AM05 run on lanthanum yttrium scandium selenide La₃Y₃ScSe₈ [R-3m], neutral missing Se atom (5-fold site), 30-atom host supercell, chemical potentials taken from the elemental phases (remark: doubtful: it includes the strain energy of another functional's geometry) finished: formation energy = 4.62 eV
SevenNet-0 (machine-learned potential) run on nickel silicide NiSi [Pmmn], substitutional Ga impurity at the Si site, 1/16 substitution (remark: doubtful: it relaxed to a cell whose proportions differ from the given one's by over 8%) finished: ΔE_sub = 0.31 eV
N12 run on CrGeO₄ [I4₁md], (110) surface plane, 8.8-Å-thick slab finished: density of states within about 0.2 eV of the Fermi energy = 0.318 states/eV per atom, near-EF spin polarization = 100 %, largest local magnetic moment (spin contribution) = 2.263 μB
r²SCAN run on magnesium lead sulfide MgPb₂S₃ [P-3m1], (11-20) surface plane, 12.0-Å-thick slab (remark: doubtful: the cells may differ in a second way, such as a distortion that only some of them made, so their differences needn't come from the stated change) finished: EA = 3.28 eV
r²SCAN run on calcium titanate-type MgAl₂O₄, substitutional W impurity at the Al site, 1/12 substitution finished: net spin magnetization integrated over the cell = 3 μB, largest local magnetic moment (spin contribution) = 1.600 μB
r²SCAN run on chromium selenide Cr₃Se₄ [P-1], substitutional vanadium impurity at the Cr site (site 1 of 2), 1/12 substitution finished: density of states within about 0.4 eV of the Fermi energy = 0.264 states/eV per atom, near-EF spin polarization = 13.28 %, net spin magnetization integrated over the cell = 0.982 μB, largest local magnetic moment (spin contribution) = 3.336 μB
HSE run on Ga3Al4N7 [R-3m] finished: unit cell dimension a = 2.906 Å, unit-cell edge length c = 49.85 Å
GGA-PBEsol run on Ti₂Co₄Al₃ intermetallic [P-3m1], neutral Ti-on-Co antisite (8-fold site), 36-atom host supercell, chemical potentials taken from the elemental phases finished: formation energy = 1.72 eV
HSE run on HfTiCu intermetallic [I4mm], (110) surface plane, 4.3-Å-thick slab (remark: doubtful: it includes the strain energy of another functional's geometry) finished: surface formation energy = 2.01 J/m²
GGA-PBEsol run on Sn2Si7C [R3m] finished: C33 = 186.6 GPa, C44 = 41.10 GPa, ν_VRH = 0.264, Vickers hardness HV from an empirical formula = 7.310 GPa, isotropic aggregate VP = 6.445 km/s, polycrystalline transverse sound velocity = 3.651 km/s
GGA-PBEsol run on Zr₃NbCu₂ intermetallic [P4/mmm], (110) surface plane, 9.3-Å-thick slab finished: surface formation energy = 1.79 J/m²
HSE06+D3 run on ScTeI [Pmmn], sheet, 1 layer finished: calculated electronic band gap = 1.60 eV
EAM (force field) run on Ni₅Cu₆ intermetallic [C2/m] finished: Voigt–Reuss–Hill shear modulus = 63.25 GPa, Hill Young's modulus EH = 166.8 GPa, ν_VRH = 0.319, isotropic aggregate VP = 5.192 km/s, polycrystalline transverse sound velocity = 2.679 km/s, Debye temperature from elastic constants = 395.0 K
r²SCAN run on ZrNb₄Mn₅ intermetallic [P4/mmm], (101) surface plane, 11.9-Å-thick slab finished: magnetic moment per atom = 0.38 μB/atom
GGA-PBEsol run on CaOBr, sheet finished: IP = 7.39 eV
GGA-PBEsol run on Mn4N3 [I4/mmm], Sn substituting for Mn (5-fold site), 1 in 20 finished: density of states within about 0.4 eV of the Fermi energy = 0.587 states/eV per atom, near-EF spin polarization = 20.58 %, net spin magnetization integrated over the cell = 0.254 μB, largest local magnetic moment (spin contribution) = 2.635 μB
HSE run on Sr2IrPt3Al4 [C222], Zn substituting for Pt (4-fold site), 1 in 9 finished: density of states within about 0.4 eV of the Fermi energy = 0.394 states/eV per atom
HSE run on strontium magnesium germanide SrMgGe [Pnma], (001) surface plane, 4.2-Å-thick slab finished: average nearest-neighbor distance = 2.822 Å, film thickness (nucleus to nucleus) = 3.081 Å, minimum interatomic distance = 2.693 Å
r2SCAN+D3(BJ)-ATM run on YGe₂NbO₆ [Amm2] finished: electron effective mass m* = 0.67 m_e
HSE run on α-Na2Cr2O7 [P-1], Cl substituting for O (site 1 of 7), 1 in 28 finished: calculated largest eigenvalue gap in the neighborhood of the Fermi level = 3.099 eV, calculated E_gap (HOMO-LUMO) = 3.099 eV, net spin magnetization integrated over the cell = 1 μB, largest local magnetic moment (spin contribution) = 0.811 μB
r2SCAN+SOC run on tungsten aluminum oxide WAlO₄ [Cmmm], (100) surface plane, 15.9-Å-thick slab finished: density of states within about 0.2 eV of the Fermi energy = 0.102 states/eV per atom
r²SCAN run on LaPdAs [Cmcm] finished: B0 = 99 GPa
rev-vdW-DF2 run on Hf₄C₂AsSe [P-6m2] finished: density of states within about 0.2 eV of the Fermi energy = 0.328 states/eV per atom
SevenNet-l3i5 (machine-learned potential) run on Cu2InAlO4 [Pmma], neutral O vacancy (next to 2 Al, 1 Cu and 1 In), 32-atom cell, from the pure elements finished: formation energy = 3.86 eV